Computed values

HSE06 run on wurtzite GaN (space group P63mc), P on N's site next to a vacancy of N, net spin 1 μB at charge +2 and 0 μB at charge +1 (remark: one charge is never the lowest (negative U)) finished: mass-weighted displacement ΔQ between the charge states (+2/+1) = 3.30 amu^½ Å, largest displacement of an atom between the charge states (+2/+1) = 0.23 Å
r2SCAN run on amorphous In-Ga oxide (In:Ga = 1:5), In atom (bonded to 5 O at 2.04 to 2.19 Å), defect-free, quenched sample 5 (remark: such values missed their lab check, which had only other elements; a learned potential made the glass) finished: quadrupole coupling C_Q of ¹¹⁵In = -170 MHz, field-gradient asymmetry η = 0.67
RPBE + transition-state theory with a kT/h prefactor run on N(Al)2(Ga) dangling-bond defect near the interfaces of SiO₂ with the polar faces of Al₀.₂₅Ga₀.₇₅N, 0.8 Å into the Al0.25Ga0.75N from interface 2, the N face, (000-1), of Al0.25Ga0.75N against SiO2, total charge 0, reaction: N-H → bare N + H on a nearby anion (remark: one path at one site in one model; no saddle lies above both ends; not checked against measurements) finished: log10 of the zero-point-corrected forward rate per second (at 125 °C) = 0.6, log10 of the zero-point-corrected forward rate per second (at 400 °C) = 5.9
r²SCAN ΔSCF on r²SCAN+rVV10 geometries run on hydroxylated monoclinic HfO₂(-111) surface (2.3 terminal OH/nm², 2.3 bridging OH/nm²), Ti atom (bonded to 4 O, and to O of the surface) of intact adsorbed Ti(OMe)4, coverage 0.76 per nm² (remark: its lab check passed, but had no case like this; its calibration, in a metal, may not carry over; a bond of the surface opens; less sure, as electrons probably drifted into a level that the hole pulls down; less sure for a transition metal in a compound) finished: core-level Ti 2p3/2 binding energy (from the vacuum level of the adsorbate-free surface, calibrated to one measured line) = 463.25 eV